Simulation summary

| formula | case | method | remark | Al 2p3/2 binding energy (referenced to the vacuum level of the adsorbate-free surface, calibrated to one measured line) [eV] |
|---|---|---|---|---|
| bare, unpassivated (0001) surface of the α polymorph of Al2O3 | surface Al atom (bonded to 5 O; 1.6 Å below the adsorbate-free surface's top heavy atom; one of 2 alike) beside intact adsorbed WOCl4, at a coverage of 0.73/nm² | r2SCAN ΔSCF on r2SCAN+rVV10 geometries | its lab check passed, but had no case like this; partly dissociated, with a bond stretched by over 18%; its calibration, in a metal, may not carry over; at best metastable, as a reacted form is lower; a bond of the surface opens | 78.70 |
| AlN (0001) face with adsorbed fluorine (F/top-layer Al atomic ratio = 0.75) | surface Al atom (bonded to 3 N and F; 1.8 Å below the adsorbate-free surface's top heavy atom; Al-N 1.86 to 1.93 Å, Al-F 1.90 Å) beside intact adsorbed AlCl3, at a coverage of 1.00/nm² | r2SCAN ΔSCF on r2SCAN+rVV10 geometries | its lab check passed, but had no case like this; the slab has an unscreened polarization field; partly dissociated, with a bond stretched by over 18%; the slab's own field lowers the top's lines by roughly 0.55 eV against the substrate's; its calibration, in a metal, may not carry over; at best metastable, as a reacted form is lower; a bond of the surface opens | 80.88 |